Within HSE, α-AgVO3 [C2/c] is found to have a calculated Eg of 3.13 eV.
Within r²SCAN, CuInGaO4 [R3m] is found to have a calculated Eg of 0.00 eV.
RbBiClF6 [Cm, no. 8] was studied in r²SCAN, where its calculated Eg equals 1.96 eV.
Mg3Hg2Se5 [I-4m2] was studied in HSEsol, where its calculated Eg equals 1.39 eV.
Within r2SCAN+U, Rb2KFeF6 [I4/m, no. 87] is found to have a calculated Eg of 3.98 eV.
Within GGA-PBE, Cs4PdAu2 [I-42d, no. 122] is found to have a calculated Eg of 0.76 eV.
Within HSE, LiSrGaAs2 [I-4m2, no. 119] is found to have a calculated Eg of 0.96 eV.
BaNiC2 [P-6m2, no. 187] was studied in r2SCAN+rVV10, where its calculated Eg equals 0.00 eV.